First-principles data

[PET-MAD-S 1.6 (machine-learned potential)] Y3ScGa2N6 (Pmmm) (remark: without LO-TO splitting): highest-frequency Γ mode without LO–TO splitting = 643 cm^-1